First-principles data

Calculations on TaY2As3O (Immm, orthorhombic) with PBEsol yield an average volume per atom of 20.7 Å^3/atom.

Calculations on Sc2Sr2O5 (P4/mmm, tetragonal) (uniaxial [100] strain of -1%) with rigid-ion Morse (force field) yield a total energy per atom referenced to zero strain of 0.466 meV/atom and a uniaxial stress (+ tensile, − compressive) of -0.987 GPa.

With r2SCAN, we obtain for a two-dimensional structure of ordered As2S1.5Te1.5 (+3% in-plane biaxial strain) (remark: doubtful) a VBM depth below vacuum of 6.25 eV.

Calculations on PtCo2 (P-3m1, trigonal) (biaxially strained by +1% in the (0001) plane) with PBEsol+DMFT yield a largest persistent d-electron local moment in the paramagnet of 1.038 Bohr magnetons, a largest unscreened (instantaneous) d-shell local moment of 1.710 Bohr magnetons and a QP mass enhancement of 2.514.

With r2SCAN, we obtain for Ga3Rh4Ge (R3, rhombohedral) a D(E) averaged from about 0.2 eV below to about 0.2 eV above EF of 0.541 states/eV per atom.

With HSE06, we obtain for LiNi4Sc (F-43m, cubic) a theoretical energy gap of 0.00 eV.

With r2SCAN, we obtain for Sr2Nb2O7 (Cmc21) (-2% uniaxial strain along [100]) a theoretical minimum vertical band gap of 3.568 eV. As measured, unstrained Sr2Nb2O7 (layered perovskite, Cmc21) has a band gap of 3.9 eV.

Calculations on CuCo2Zr3 (P4/mmm, tetragonal) with EAM (force field) yield a K0 of 126 GPa.

With LDA, we obtain for C2H4O2SSe (Pc, monoclinic) (3 GPa) a CBM effective mass of 0.85 m0.

Calculations on Ru3WNb2Ti2 (I4mm, tetragonal) with MACE-MPA-0 (machine-learned potential) yield an arithmetic mean of the Voigt and Reuss shear moduli of 80.87 GPa, a VRH-averaged elastic modulus E of 215.9 GPa, a largest normal-mode wavenumber at the simulation cell's Brillouin-zone center of 290.7 cm^-1, an energy per atom referenced to the P4mm-ordered phase with 17% unlike pairs of -22.86 meV/atom, a Hill-averaged Poisson ratio of 0.335 and a polycrystalline longitudinal sound velocity of 5.661 km/s.

Calculations on Sr2SnO4 (P21/c) (+1.6% uniaxial strain along [010]) with PBEsol (remark: doubtful) yield a directionally averaged hole effective mass (harmonic mean) of 3.377 m0.

Calculations on Zr6N (P-31m, trigonal) (uniaxial [11-20] strain of +1%) with r2SCAN yield a lattice parameter a of 5.686 angstrom, a unit-cell parameter c of 5.169 angstrom, a density of 6.399 g/cc, a mean NN distance of 2.259 angstrom, a minimum first-shell coordination distance d_min of Zr of 2.255 angstrom and a longest Zr–X distance (X = first-shell neighbor) of 2.268 angstrom.

Calculations on Zn2MgF6 (P-31m, trigonal) with mTASK yield a CBM effective mass of 0.58 m0.

With LDA, we obtain for LiH3O2 (C2/m, monoclinic) (remark: doubtful) a directionally averaged hole effective mass (harmonic mean) of 2.683 m0.

With PBEsol, we obtain for AlZn3ScO6 (R3m, rhombohedral) (3 GPa) an average volume per atom of 11.0 Å^3/atom.

With ωB97X, we obtain for PdGeO3 (C2/m, monoclinic) a strong-absorption onset (α = 10 μm⁻¹) of 8.157 eV, a R(589 nm) of 7.738 %, a 589 nm refractive index of 1.771, an optical extinction coefficient at a wavelength of 589 nm of 0.000, a 193 nm refractive index of 1.912 and an optical extinction coefficient at a wavelength of 193 nm of 0.000.